Simulation summary

LAK on r2SCAN geometries gives an O atom (bonded to 2 In and 2 Ga; 3.20 Å from the defect) at interstitial H (charge -1; as H on metal; nearest metals Zn at 1.7 Å, Ga at 1.8 Å, Zn at 2.2 Å, Ga at 2.9 Å and Ga at 3.1 Å) in InGaZnO4 (amorphous, low density, 5.53 g/cm³) (remark: such values missed their lab check; a learned potential made the glass; usually not the lowest form at this charge) a quadrupole coupling C_Q of ¹⁷O of 2.71 MHz.